DFT results

Task: estimate the r²SCAN+rVV10 result for Pb4 Sr1 Te5 [Immm, #71] (anion: Te).
Answer: energy change on hydrolysis to give H₂Te 0.25 eV per H₂O